Relaxed structures from a DFT study of an adatom of Li on free-standing monolayer 1T-HfS2

They can include metastable forms and reference structures, such as a clean host or a free molecule. Learned potentials proposed many of the starting structures, and made any amorphous part.

A slab (Hf36LiS72, charge -1), relaxed in r2SCAN+rVV10:
109
Lattice="21.7999 0 0 -10.8999 18.8793 0 0 0 19" pbc="T T F"
S 1.84 1.069 7.499
S 12.706 1.062 7.543
S 16.33 1.068 7.486
S 19.986 1.051 7.461
S 0.03 4.207 7.503
S 14.513 4.209 7.541
S 18.143 4.207 7.493
S -1.813 7.346 7.53
S 16.336 7.347 7.548
S -3.637 10.489 7.547
S 0.007 10.487 7.548
S -5.453 13.632 7.546
S -1.816 13.635 7.548
S 1.82 13.629 7.542
S 5.456 13.618 7.548
S 9.084 13.611 7.545
S -7.264 16.781 7.535
S -3.632 16.787 7.546
S -0.003 16.786 7.542
S 3.631 16.778 7.522
S 7.272 16.751 7.496
S 10.897 16.752 7.499
S 5.459 1.063 7.554
S 9.081 1.061 7.556
S 3.654 4.208 7.554
S 7.269 4.205 7.58
S 10.894 4.206 7.573
S 1.833 7.345 7.558
S 5.459 7.341 7.581
S 9.082 7.342 7.594
S 12.706 7.343 7.572
S 3.643 10.481 7.564
S 7.272 10.479 7.578
S 10.894 10.481 7.578
S 14.524 10.484 7.56
S 12.711 13.621 7.553
Hf 7.238 18.864 8.847
Hf -1.816 3.183 8.853
Hf 16.312 3.17 8.943
Hf -10.871 18.863 8.855
Hf 7.27 -0.001 8.993
Hf 10.897 0 8.985
Hf 5.464 3.147 9.015
Hf 9.084 3.149 9.016
Hf 12.704 3.147 9.002
Hf 1.855 3.17 8.957
Hf -3.637 6.309 8.967
Hf 0.004 6.308 8.975
Hf 3.64 6.305 9.017
Hf 7.269 6.295 9.035
Hf 10.898 6.295 9.029
Hf 14.527 6.306 9.004
Hf -5.451 9.445 8.991
Hf -1.816 9.444 8.981
Hf 1.819 9.444 8.998
Hf 5.452 9.439 9.022
Hf 9.084 9.437 9.032
Hf 12.715 9.439 9.016
Hf -7.265 12.584 8.994
Hf -3.633 12.588 8.987
Hf 0.001 12.587 8.987
Hf 3.632 12.584 8.991
Hf 7.261 12.575 9.01
Hf 10.906 12.575 9.011
Hf -9.074 15.723 8.971
Hf -5.447 15.732 8.981
Hf -1.816 15.733 8.985
Hf 1.814 15.732 8.973
Hf 5.441 15.723 8.964
Hf 9.084 15.689 8.951
Hf -7.255 18.877 8.973
Hf 3.621 18.876 8.959
S -0.022 2.086 10.377
S 3.614 2.092 10.424
S 10.907 2.088 10.444
S 14.555 2.093 10.411
S 18.184 2.087 10.369
S -1.819 5.21 10.379
S 1.801 5.23 10.43
S 12.729 5.238 10.449
S 16.364 5.229 10.417
S -3.628 8.381 10.424
S -0.006 8.383 10.428
S 14.545 8.391 10.447
S -5.446 11.539 10.432
S -1.816 11.536 10.429
S 1.814 11.542 10.433
S -7.272 14.695 10.427
S -3.634 14.687 10.425
S 0.005 14.688 10.423
S 3.639 14.697 10.418
S 7.27 14.706 10.418
S 10.894 14.705 10.42
S -9.113 17.847 10.38
S -5.461 17.831 10.427
S -1.814 17.828 10.428
S 1.83 17.833 10.417
S 5.479 17.849 10.37
S 9.082 17.855 10.377
S 7.264 2.088 10.452
S 5.442 5.239 10.461
S 9.086 5.238 10.472
S 3.623 8.394 10.457
S 7.263 8.395 10.472
S 10.907 8.393 10.47
S 5.444 11.549 10.454
S 9.083 11.549 10.456
S 12.723 11.546 10.453
Li 19.974 1.052 11.539

A slab (Hf36LiS72, charge -2, net moment 1 μB), relaxed in r2SCAN+rVV10:
109
Lattice="21.7999 0 0 -10.8999 18.8793 0 0 0 19" pbc="T T F"
S 19.987 1.049 7.486
S 1.84 1.064 7.518
S 16.333 1.067 7.518
S 0.026 4.204 7.519
S 18.144 4.205 7.521
S 3.631 16.78 7.548
S 7.275 16.757 7.517
S 10.9 16.755 7.519
S 5.46 1.057 7.564
S 9.084 1.055 7.574
S 12.71 1.058 7.563
S 3.651 4.203 7.559
S 7.271 4.199 7.58
S 10.899 4.201 7.582
S 14.519 4.206 7.56
S -1.816 7.346 7.555
S 1.829 7.343 7.562
S 5.458 7.34 7.578
S 9.086 7.341 7.588
S 12.714 7.342 7.585
S 16.34 7.346 7.569
S -3.636 10.489 7.574
S 0.003 10.488 7.569
S 3.641 10.484 7.571
S 7.274 10.483 7.578
S 10.901 10.483 7.583
S 14.53 10.485 7.58
S -5.45 13.631 7.574
S -1.817 13.634 7.574
S 1.819 13.632 7.566
S 5.456 13.623 7.559
S 9.088 13.616 7.559
S 12.717 13.623 7.568
S -7.26 16.778 7.554
S -3.63 16.783 7.571
S -0.002 16.784 7.568
Hf -1.814 3.178 8.886
Hf -10.87 18.864 8.885
Hf 7.241 18.863 8.884
Hf 3.644 -0.002 8.993
Hf 7.269 0.001 9.014
Hf 10.901 0.001 9.012
Hf 5.462 3.146 9.021
Hf 9.086 3.148 9.023
Hf 12.709 3.146 9.022
Hf 1.854 3.166 8.973
Hf 16.317 3.167 8.973
Hf -3.634 6.301 8.996
Hf 0.006 6.301 8.993
Hf 3.64 6.302 9.02
Hf 7.27 6.293 9.029
Hf 10.901 6.293 9.032
Hf 14.531 6.301 9.026
Hf -5.45 9.44 9.019
Hf -1.815 9.439 9.008
Hf 1.82 9.44 9.01
Hf 5.454 9.438 9.019
Hf 9.086 9.438 9.03
Hf 12.718 9.438 9.029
Hf -7.265 12.585 9.019
Hf -3.632 12.586 9.019
Hf 0.003 12.585 9.013
Hf 3.636 12.584 9.008
Hf 7.264 12.577 9.018
Hf 10.907 12.577 9.024
Hf -9.076 15.726 8.995
Hf -5.448 15.733 9.009
Hf -1.815 15.733 9.015
Hf 1.818 15.733 9.002
Hf 5.447 15.725 8.988
Hf 9.086 15.693 8.972
Hf 3.627 18.877 8.989
S -0.011 2.089 10.408
S 3.619 2.095 10.442
S 14.552 2.093 10.442
S 18.183 2.088 10.408
S -1.813 5.212 10.412
S 1.808 5.231 10.442
S 16.363 5.23 10.446
S 0 8.38 10.449
S 3.643 14.692 10.444
S 7.274 14.7 10.44
S 10.895 14.7 10.444
S -9.109 17.847 10.412
S 1.83 17.831 10.447
S 5.479 17.845 10.407
S 9.086 17.847 10.407
S 7.265 2.093 10.466
S 10.904 2.092 10.466
S 5.446 5.241 10.467
S 9.084 5.24 10.473
S 12.723 5.24 10.47
S -3.626 8.38 10.454
S 3.63 8.391 10.462
S 7.264 8.392 10.471
S 10.903 8.392 10.476
S 14.541 8.39 10.472
S -5.447 11.538 10.463
S -1.813 11.533 10.456
S 1.82 11.537 10.455
S 5.448 11.542 10.461
S 9.083 11.544 10.468
S 12.72 11.543 10.47
S -7.272 14.693 10.454
S -3.634 14.687 10.457
S 0.007 14.686 10.453
S -5.459 17.833 10.451
S -1.814 17.83 10.458
Li 19.986 1.049 11.514

A slab (Hf36LiS72, charge -2, net moment 1 μB), relaxed in r2SCAN+rVV10:
109
Lattice="21.7999 0 0 -10.8999 18.8793 0 0 0 19" pbc="T T F"
S 19.988 1.049 7.488
S 1.837 1.066 7.524
S 12.711 1.056 7.541
S 16.336 1.065 7.507
S 0.027 4.203 7.518
S 14.522 4.205 7.537
S 18.148 4.204 7.51
S -1.813 7.346 7.542
S 16.343 7.347 7.547
S -0.002 16.782 7.549
S 3.633 16.778 7.534
S 7.276 16.757 7.512
S 10.898 16.758 7.523
S 5.454 1.057 7.559
S 9.08 1.054 7.555
S 3.647 4.204 7.555
S 7.266 4.201 7.565
S 10.897 4.201 7.556
S 1.828 7.344 7.556
S 5.454 7.342 7.568
S 9.082 7.344 7.568
S 12.712 7.344 7.559
S -3.634 10.491 7.555
S 0.005 10.489 7.555
S 3.639 10.485 7.56
S 7.27 10.486 7.567
S 10.898 10.488 7.566
S 14.53 10.49 7.561
S -5.451 13.635 7.561
S -1.817 13.635 7.558
S 1.819 13.631 7.552
S 5.456 13.625 7.551
S 9.085 13.619 7.552
S 12.714 13.628 7.56
S -7.264 16.782 7.553
S -3.634 16.784 7.558
Hf -1.815 3.181 8.884
Hf -10.872 18.865 8.891
Hf 7.24 18.863 8.879
Hf 3.643 0 8.994
Hf 7.268 0.001 9.001
Hf 10.899 0.001 8.989
Hf 5.461 3.148 9.014
Hf 9.084 3.15 9.002
Hf 12.708 3.147 8.996
Hf 1.853 3.17 8.976
Hf 16.316 3.168 8.958
Hf -3.635 6.305 8.979
Hf 0.005 6.304 8.987
Hf 3.639 6.304 9.014
Hf 7.268 6.295 9.014
Hf 10.899 6.294 9.006
Hf 14.529 6.303 9
Hf -5.45 9.442 8.997
Hf -1.814 9.442 8.994
Hf 1.82 9.441 9.001
Hf 5.452 9.439 9.011
Hf 9.084 9.439 9.014
Hf 12.716 9.439 9.006
Hf -7.265 12.586 9.005
Hf -3.632 12.587 9.003
Hf 0.003 12.586 8.999
Hf 3.634 12.584 8.998
Hf 7.262 12.577 9.01
Hf 10.906 12.577 9.014
Hf -9.077 15.727 8.994
Hf -5.449 15.734 9.001
Hf -1.816 15.734 8.999
Hf 1.817 15.732 8.987
Hf 5.444 15.725 8.98
Hf 9.083 15.691 8.971
Hf 3.624 18.876 8.973
S -0.015 2.092 10.412
S 3.621 2.098 10.443
S 10.905 2.094 10.441
S 14.548 2.096 10.421
S 18.178 2.091 10.401
S -1.819 5.217 10.404
S 1.808 5.236 10.441
S 12.723 5.241 10.443
S 16.359 5.233 10.425
S -3.629 8.382 10.436
S -0.003 8.384 10.441
S 14.54 8.389 10.447
S -5.447 11.536 10.446
S -1.814 11.535 10.442
S 1.817 11.54 10.444
S -7.27 14.691 10.446
S -3.632 14.686 10.445
S 0.006 14.687 10.438
S 3.639 14.693 10.434
S 7.27 14.699 10.434
S 10.894 14.697 10.441
S -9.108 17.846 10.414
S -5.455 17.833 10.445
S -1.812 17.832 10.44
S 1.827 17.834 10.428
S 5.474 17.847 10.398
S 9.081 17.846 10.408
S 7.27 2.095 10.452
S 5.448 5.244 10.458
S 9.087 5.241 10.452
S 3.629 8.394 10.456
S 7.266 8.392 10.459
S 10.904 8.39 10.453
S 5.447 11.543 10.453
S 9.083 11.541 10.456
S 12.721 11.539 10.454
Li 19.974 1.05 11.512

A slab (Hf36LiS72, charge +1), relaxed in rev-vdW-DF2:
109
Lattice="21.7761 0 0 -10.888 18.8586 0 0 0 19" pbc="T T F"
S 19.962 1.048 7.389
S 1.839 1.072 7.44
S 16.308 1.073 7.436
S 0.034 4.198 7.439
S 18.114 4.199 7.438
S 7.268 16.73 7.436
S 10.879 16.73 7.438
S 5.453 1.064 7.487
S 9.072 1.065 7.495
S 12.693 1.065 7.483
S 3.651 4.203 7.496
S 7.263 4.202 7.524
S 10.883 4.203 7.523
S 14.495 4.204 7.495
S -1.815 7.334 7.463
S 1.833 7.333 7.486
S 5.456 7.332 7.524
S 9.073 7.334 7.542
S 12.69 7.333 7.525
S 16.313 7.334 7.488
S -3.638 10.474 7.473
S 0.006 10.473 7.471
S 3.643 10.468 7.495
S 7.266 10.466 7.523
S 10.881 10.467 7.525
S 14.503 10.468 7.498
S -5.451 13.615 7.473
S -1.816 13.619 7.467
S 1.82 13.614 7.469
S 5.453 13.603 7.483
S 9.074 13.594 7.494
S 12.693 13.603 7.487
S -7.259 16.763 7.463
S -3.63 16.771 7.471
S -0.003 16.771 7.469
S 3.628 16.763 7.458
Hf -1.815 3.177 8.786
Hf -10.858 18.84 8.787
Hf 7.229 18.84 8.784
Hf 1.855 3.166 8.906
Hf 16.291 3.166 8.903
Hf -3.634 6.305 8.913
Hf 0.003 6.305 8.913
Hf -5.445 9.435 8.933
Hf -1.815 9.437 8.911
Hf 1.815 9.435 8.93
Hf -7.254 12.568 8.932
Hf -3.628 12.573 8.918
Hf -0.002 12.573 8.915
Hf 3.624 12.569 8.928
Hf -9.059 15.702 8.912
Hf -5.437 15.711 8.912
Hf -1.815 15.713 8.915
Hf 1.807 15.711 8.907
Hf 5.429 15.703 8.908
Hf 9.073 15.666 8.903
Hf -7.241 18.852 8.913
Hf -3.624 18.856 8.93
Hf -0.006 18.856 8.928
Hf 3.61 18.852 8.908
Hf 5.461 3.143 8.964
Hf 9.073 3.145 8.969
Hf 12.685 3.144 8.962
Hf 3.638 6.3 8.964
Hf 7.262 6.288 8.991
Hf 10.884 6.288 8.992
Hf 14.508 6.3 8.964
Hf 5.445 9.428 8.969
Hf 9.073 9.425 8.992
Hf 12.701 9.428 8.971
Hf 7.249 12.557 8.962
Hf 10.896 12.556 8.964
S -0.027 2.079 10.323
S 18.172 2.079 10.322
S -1.815 5.202 10.326
S -9.105 17.828 10.326
S 5.474 17.828 10.322
S 9.072 17.841 10.321
S 3.609 2.085 10.376
S 7.255 2.08 10.406
S 10.892 2.08 10.404
S 14.537 2.084 10.373
S 1.796 5.226 10.376
S 5.433 5.232 10.42
S 9.073 5.229 10.434
S 12.714 5.231 10.419
S 16.351 5.225 10.375
S -3.621 8.375 10.37
S -0.008 8.375 10.369
S 3.614 8.386 10.406
S 7.25 8.386 10.434
S 10.895 8.386 10.435
S 14.532 8.385 10.408
S -5.438 11.528 10.379
S -1.814 11.523 10.366
S 1.808 11.529 10.376
S 5.432 11.536 10.404
S 9.072 11.538 10.419
S 12.713 11.535 10.408
S -7.261 14.678 10.371
S -3.631 14.669 10.366
S 0.002 14.669 10.363
S 3.63 14.678 10.366
S 7.259 14.69 10.372
S 10.885 14.69 10.375
S -5.453 17.807 10.37
S -1.814 17.803 10.376
S 1.824 17.807 10.366
Li 19.961 1.045 11.611

A slab (Hf64LiS128, charge +1), relaxed in r2SCAN+rVV10:
193
Lattice="29.0665 0 0 -14.5333 25.1724 0 0 0 19" pbc="T T F"
S 27.249 1.048 7.413
S 1.836 1.071 7.456
S 5.457 1.061 7.494
S 9.085 1.061 7.503
S 12.717 1.062 7.506
S 16.348 1.062 7.505
S 19.976 1.062 7.497
S 23.596 1.071 7.457
S 0.029 4.201 7.455
S 3.649 4.205 7.5
S 7.272 4.204 7.522
S 10.902 4.207 7.531
S 14.532 4.207 7.533
S 18.161 4.204 7.526
S 21.782 4.206 7.504
S 25.403 4.201 7.456
S -1.817 7.341 7.476
S 1.831 7.342 7.493
S 5.46 7.342 7.522
S 9.089 7.346 7.544
S 16.345 7.347 7.549
S 19.973 7.343 7.528
S 23.601 7.343 7.497
S -3.641 10.484 7.483
S 0.005 10.484 7.48
S 3.646 10.484 7.504
S 7.277 10.485 7.533
S 18.156 10.486 7.54
S 21.786 10.485 7.51
S -5.46 13.629 7.486
S -1.818 13.629 7.47
S 1.825 13.629 7.481
S 5.462 13.629 7.508
S 9.093 13.628 7.536
S 16.342 13.628 7.542
S 19.971 13.628 7.516
S -7.277 16.776 7.487
S -3.639 16.779 7.466
S 0.004 16.779 7.464
S 3.643 16.778 7.482
S 7.277 16.773 7.508
S 10.906 16.772 7.529
S 14.529 16.772 7.532
S 18.156 16.772 7.513
S -9.091 19.924 7.487
S -5.457 19.93 7.472
S -1.817 19.932 7.464
S 1.822 19.931 7.471
S 5.458 19.925 7.484
S 9.091 19.915 7.499
S 12.717 19.907 7.507
S 16.342 19.914 7.501
S 10.909 23.045 7.458
S 14.524 23.045 7.458
S -10.901 23.074 7.478
S -7.268 23.081 7.482
S -3.635 23.084 7.481
S 0.001 23.084 7.481
S 3.635 23.082 7.483
S 7.268 23.075 7.479
S 12.717 7.348 7.554
S 10.905 10.487 7.555
S 14.53 10.487 7.559
S 12.718 13.629 7.551
Hf -1.817 3.182 8.798
Hf -14.503 25.154 8.799
Hf 10.869 25.154 8.8
Hf 7.278 -0.002 8.927
Hf 10.904 -0.002 8.933
Hf 14.529 -0.002 8.934
Hf 18.155 -0.002 8.929
Hf 1.859 3.171 8.906
Hf 23.573 3.171 8.907
Hf -3.639 6.315 8.914
Hf 0.005 6.315 8.912
Hf -5.454 9.451 8.932
Hf -1.817 9.452 8.911
Hf 1.82 9.451 8.926
Hf -7.268 12.59 8.941
Hf -3.634 12.593 8.915
Hf 0 12.593 8.911
Hf 3.634 12.59 8.934
Hf -9.081 15.73 8.943
Hf -5.449 15.733 8.914
Hf -1.817 15.735 8.898
Hf 1.815 15.733 8.909
Hf 5.447 15.73 8.936
Hf -10.892 18.87 8.935
Hf -7.261 18.876 8.917
Hf -3.632 18.878 8.899
Hf -0.002 18.878 8.898
Hf 3.628 18.876 8.914
Hf 7.259 18.87 8.931
Hf -12.7 22.01 8.917
Hf -9.072 22.02 8.914
Hf -5.444 22.023 8.913
Hf -1.817 22.024 8.908
Hf 1.811 22.023 8.913
Hf 5.439 22.019 8.914
Hf 9.067 22.01 8.917
Hf 12.717 21.975 8.909
Hf -10.879 25.166 8.914
Hf 7.245 25.166 8.916
Hf 5.472 3.148 8.952
Hf 9.092 3.148 8.958
Hf 12.716 3.147 8.963
Hf 16.34 3.148 8.961
Hf 19.961 3.149 8.956
Hf 3.646 6.311 8.952
Hf 7.275 6.298 8.972
Hf 10.902 6.295 8.986
Hf 14.53 6.295 8.988
Hf 18.158 6.298 8.977
Hf 21.787 6.311 8.957
Hf 5.456 9.446 8.959
Hf 9.086 9.441 8.987
Hf 12.716 9.44 9.001
Hf 16.346 9.44 8.993
Hf 19.977 9.446 8.966
Hf 7.267 12.586 8.966
Hf 10.9 12.582 8.99
Hf 14.533 12.582 8.994
Hf 18.166 12.585 8.974
Hf 9.08 15.723 8.964
Hf 12.716 15.723 8.981
Hf 16.353 15.723 8.969
Hf 10.89 18.859 8.959
Hf 14.543 18.858 8.96
S -0.026 2.083 10.32
S 25.459 2.083 10.321
S -1.816 5.212 10.318
S -3.627 14.687 10.346
S -0.004 14.687 10.343
S -5.443 17.833 10.348
S -1.816 17.83 10.335
S 1.811 17.832 10.344
S -3.632 20.972 10.344
S -0.001 20.971 10.344
S -12.744 24.141 10.32
S 9.111 24.14 10.321
S 12.717 24.154 10.322
S 3.618 2.091 10.36
S 7.264 2.086 10.384
S 10.898 2.085 10.389
S 14.533 2.085 10.391
S 18.169 2.086 10.387
S 21.816 2.091 10.363
S 1.803 5.234 10.36
S 5.442 5.239 10.393
S 9.078 5.235 10.409
S 12.715 5.234 10.416
S 16.353 5.235 10.413
S 19.991 5.239 10.397
S 23.631 5.233 10.362
S -3.625 8.385 10.358
S -0.006 8.385 10.355
S 3.621 8.394 10.384
S 7.256 8.39 10.41
S 10.895 8.387 10.429
S 14.536 8.387 10.432
S 18.176 8.39 10.417
S 21.813 8.393 10.39
S -5.439 11.54 10.367
S -1.816 11.536 10.35
S 1.807 11.54 10.362
S 5.438 11.542 10.391
S 9.074 11.541 10.418
S 12.715 11.54 10.433
S 16.358 11.541 10.425
S 19.995 11.542 10.399
S -7.255 14.69 10.371
S 3.622 14.689 10.364
S 7.255 14.69 10.393
S 10.893 14.691 10.416
S 14.538 14.691 10.419
S 18.177 14.691 10.4
S -9.076 17.838 10.37
S 5.442 17.836 10.365
S 9.074 17.839 10.39
S 12.716 17.84 10.401
S 16.358 17.84 10.394
S -10.901 20.987 10.361
S -7.266 20.978 10.353
S 3.633 20.977 10.352
S 7.267 20.985 10.36
S 10.902 20.995 10.365
S 14.531 20.996 10.365
S -9.091 24.121 10.357
S -5.452 24.115 10.362
S -1.817 24.112 10.363
S 1.818 24.114 10.363
S 5.457 24.121 10.359
Li 27.25 1.05 11.587

A slab (Hf36LiS72, net moment 1 μB), relaxed in rev-vdW-DF2:
109
Lattice="21.7761 0 0 -10.888 18.8586 0 0 0 19" pbc="T T F"
S 19.958 1.047 7.426
S 1.835 1.068 7.459
S 5.451 1.061 7.503
S 9.073 1.06 7.51
S 12.695 1.06 7.509
S 16.31 1.067 7.465
S 0.027 4.201 7.459
S 3.648 4.203 7.504
S 7.262 4.201 7.532
S 10.884 4.2 7.53
S 14.496 4.203 7.512
S 18.117 4.2 7.459
S -1.815 7.337 7.483
S 1.83 7.337 7.505
S 5.453 7.335 7.533
S 9.072 7.336 7.548
S 12.693 7.335 7.533
S 16.316 7.336 7.508
S -3.636 10.477 7.497
S 0.005 10.477 7.495
S 3.64 10.473 7.517
S 7.263 10.472 7.536
S 10.881 10.472 7.538
S 14.506 10.472 7.515
S -5.449 13.617 7.496
S -1.815 13.62 7.497
S 1.819 13.617 7.498
S 5.451 13.607 7.514
S 9.072 13.598 7.516
S 12.693 13.606 7.512
S 7.264 16.733 7.471
S 10.879 16.732 7.464
S -7.259 16.762 7.488
S -3.629 16.768 7.493
S -0.001 16.768 7.497
S 3.628 16.762 7.49
Hf -1.815 3.179 8.82
Hf -10.859 18.842 8.821
Hf 7.227 18.84 8.827
Hf 1.854 3.168 8.922
Hf 16.292 3.166 8.927
Hf -3.634 6.303 8.937
Hf 0.003 6.305 8.934
Hf -1.816 9.436 8.939
Hf -3.629 12.574 8.947
Hf -0.002 12.574 8.946
Hf -9.061 15.705 8.941
Hf -5.439 15.713 8.94
Hf -1.816 15.715 8.946
Hf 1.809 15.714 8.942
Hf 5.431 15.704 8.946
Hf 9.074 15.667 8.933
Hf -7.243 18.854 8.936
Hf 3.611 18.854 8.942
Hf 7.263 -0.002 8.951
Hf 10.882 -0.001 8.953
Hf 5.46 3.143 8.976
Hf 9.073 3.145 8.979
Hf 12.687 3.144 8.979
Hf 3.638 6.299 8.977
Hf 7.262 6.287 8.997
Hf 10.885 6.288 8.996
Hf 14.509 6.3 8.98
Hf -5.446 9.435 8.955
Hf 1.815 9.435 8.954
Hf 5.445 9.428 8.986
Hf 9.074 9.425 9
Hf 12.701 9.428 8.985
Hf -7.255 12.57 8.957
Hf 3.624 12.57 8.959
Hf 7.25 12.558 8.986
Hf 10.896 12.557 8.986
S -0.021 2.084 10.356
S 3.612 2.09 10.394
S 7.256 2.085 10.424
S 10.889 2.085 10.424
S 14.534 2.09 10.404
S 18.165 2.085 10.358
S -1.814 5.205 10.353
S 1.8 5.226 10.397
S 5.436 5.233 10.431
S 9.074 5.232 10.445
S 12.71 5.234 10.433
S 16.346 5.227 10.402
S -3.623 8.374 10.399
S -0.006 8.374 10.395
S 3.618 8.383 10.427
S 7.254 8.383 10.447
S 10.893 8.383 10.449
S 14.528 8.384 10.427
S -5.439 11.527 10.404
S -1.815 11.522 10.397
S 1.809 11.527 10.404
S 5.435 11.531 10.432
S 9.074 11.531 10.438
S 12.711 11.531 10.432
S -7.261 14.677 10.401
S -3.631 14.669 10.396
S 0.001 14.67 10.399
S 3.631 14.676 10.402
S 7.261 14.686 10.409
S 10.886 14.686 10.405
S -9.101 17.828 10.355
S -5.453 17.81 10.396
S -1.815 17.807 10.401
S 1.822 17.81 10.401
S 5.471 17.828 10.362
S 9.074 17.835 10.362
Li 19.961 1.05 11.574

A slab (Hf64LiS128, net moment 1 μB), relaxed in r2SCAN+rVV10:
193
Lattice="29.0665 0 0 -14.5333 25.1724 0 0 0 19" pbc="T T F"
S 27.245 1.05 7.429
S 1.839 1.071 7.468
S 5.464 1.063 7.525
S 19.968 1.06 7.543
S 23.59 1.069 7.481
S 0.028 4.209 7.476
S 3.654 4.211 7.525
S 21.776 4.208 7.539
S 25.401 4.207 7.476
S -1.818 7.349 7.515
S 23.598 7.347 7.539
S 1.833 7.351 7.537
S -3.639 10.491 7.541
S 0.006 10.492 7.542
S -1.815 13.634 7.549
S -7.271 16.775 7.544
S -3.633 16.779 7.544
S 18.16 16.768 7.549
S -9.084 19.92 7.524
S -5.448 19.927 7.537
S -1.814 19.93 7.546
S 5.449 19.921 7.548
S 9.083 19.91 7.54
S 12.713 19.902 7.529
S 16.344 19.91 7.524
S 10.901 23.044 7.478
S 14.524 23.044 7.466
S -10.896 23.072 7.5
S -7.26 23.079 7.524
S -3.629 23.082 7.547
S 3.628 23.079 7.546
S 7.259 23.072 7.518
S 9.092 1.061 7.553
S 12.719 1.06 7.57
S 16.345 1.059 7.566
S 7.277 4.208 7.566
S 10.905 4.206 7.585
S 14.531 4.205 7.591
S 18.157 4.204 7.574
S 5.463 7.348 7.571
S 9.091 7.348 7.598
S 12.717 7.346 7.607
S 16.343 7.345 7.6
S 19.97 7.345 7.573
S 3.645 10.491 7.567
S 7.276 10.489 7.593
S 10.902 10.487 7.609
S 14.529 10.486 7.605
S 18.156 10.485 7.588
S 21.788 10.487 7.56
S -5.456 13.631 7.55
S 1.824 13.634 7.561
S 5.458 13.631 7.581
S 9.088 13.627 7.594
S 12.714 13.626 7.598
S 16.342 13.625 7.584
S 19.974 13.627 7.567
S 0.004 16.78 7.553
S 3.638 16.777 7.562
S 7.27 16.771 7.569
S 10.9 16.768 7.571
S 14.527 16.767 7.565
S 1.818 19.928 7.553
S 0.001 23.081 7.554
Hf -1.817 3.181 8.819
Hf -14.504 25.155 8.813
Hf 10.87 25.155 8.822
Hf 1.857 3.17 8.922
Hf 23.576 3.17 8.933
Hf -3.638 6.31 8.949
Hf 0.004 6.311 8.947
Hf -12.704 22.014 8.934
Hf -9.077 22.021 8.948
Hf 12.717 21.979 8.925
Hf -10.883 25.167 8.934
Hf 7.274 -0.002 8.969
Hf 10.902 0 8.995
Hf 14.531 0 9.003
Hf 18.158 -0.001 8.988
Hf 5.468 3.148 8.985
Hf 9.09 3.148 9.009
Hf 12.717 3.147 9.024
Hf 16.343 3.149 9.019
Hf 19.965 3.148 9
Hf 3.643 6.308 8.991
Hf 7.272 6.296 9.022
Hf 10.902 6.294 9.041
Hf 14.532 6.295 9.042
Hf 18.161 6.297 9.027
Hf 21.79 6.309 8.998
Hf -5.453 9.447 8.983
Hf -1.818 9.448 8.967
Hf 1.819 9.448 8.985
Hf 5.454 9.445 9.018
Hf 9.085 9.44 9.044
Hf 16.348 9.441 9.041
Hf 19.979 9.445 9.015
Hf -7.268 12.588 8.998
Hf -3.635 12.59 8.984
Hf -0.001 12.59 8.989
Hf 3.634 12.589 9.01
Hf 7.267 12.586 9.032
Hf 10.901 12.584 9.043
Hf 14.533 12.585 9.039
Hf 18.166 12.586 9.02
Hf -9.082 15.731 8.992
Hf -5.451 15.733 8.983
Hf -1.818 15.734 8.985
Hf 1.816 15.733 8.997
Hf 5.448 15.731 9.011
Hf 9.082 15.726 9.02
Hf 12.717 15.726 9.022
Hf 16.352 15.726 9.007
Hf -10.895 18.873 8.967
Hf -7.264 18.877 8.971
Hf -3.633 18.879 8.978
Hf -0.002 18.879 8.988
Hf 3.63 18.878 8.992
Hf 7.261 18.873 8.988
Hf 10.892 18.863 8.994
Hf 14.542 18.863 8.985
Hf -5.447 22.024 8.972
Hf -1.817 22.026 8.986
Hf 1.813 22.024 8.989
Hf 5.443 22.023 8.972
Hf 9.07 22.013 8.95
Hf 7.249 25.168 8.953
Hf 12.717 9.44 9.051
S -0.023 2.082 10.339
S 25.46 2.083 10.343
S -1.815 5.206 10.348
S -12.747 24.142 10.336
S 12.72 24.152 10.339
S 3.612 2.089 10.384
S 7.256 2.086 10.429
S 10.894 2.088 10.448
S 18.176 2.089 10.442
S 21.824 2.092 10.403
S 1.801 5.226 10.391
S 5.437 5.234 10.434
S 19.996 5.238 10.443
S 23.633 5.228 10.399
S -3.627 8.376 10.408
S -0.008 8.375 10.406
S 3.62 8.384 10.44
S 21.813 8.389 10.438
S -5.444 11.534 10.427
S -1.819 11.529 10.419
S 1.808 11.532 10.433
S -7.263 14.689 10.431
S -3.634 14.684 10.423
S -0.005 14.683 10.43
S 3.627 14.687 10.445
S 18.173 14.694 10.446
S -9.084 17.841 10.414
S -5.453 17.835 10.416
S -1.82 17.832 10.421
S 1.815 17.834 10.431
S 5.451 17.84 10.436
S 9.082 17.845 10.44
S 12.72 17.846 10.435
S 16.356 17.846 10.426
S -10.908 20.991 10.391
S -7.276 20.982 10.402
S -3.639 20.977 10.418
S -0.001 20.977 10.426
S 3.64 20.982 10.425
S 7.277 20.991 10.41
S 10.909 21 10.397
S 14.531 21 10.386
S -9.1 24.123 10.39
S -5.46 24.119 10.417
S -1.82 24.118 10.434
S 1.822 24.12 10.432
S 5.466 24.126 10.411
S 9.118 24.143 10.352
S 14.535 2.089 10.456
S 9.076 5.234 10.463
S 12.716 5.236 10.474
S 16.356 5.237 10.468
S 7.257 8.387 10.467
S 10.897 8.388 10.485
S 14.537 8.389 10.483
S 18.176 8.39 10.468
S 5.441 11.537 10.459
S 9.078 11.541 10.478
S 12.718 11.542 10.484
S 16.357 11.543 10.471
S 19.992 11.541 10.451
S 7.262 14.692 10.461
S 10.899 14.694 10.467
S 14.539 14.695 10.463
Li 27.254 1.048 11.571
